{"compound": "RuCo3", "space_group": "P-6m2", "system": "(11-20) face, 3.8 Å film", "method": "PBEsol", "surface energy [J/m2]": 3.02}
{"compound": "RuSbP", "space_group": "Pmn21", "system": "(100) surface, 12.1 Å film", "method": "PBEsol", "surface energy [J/m2]": 1.53}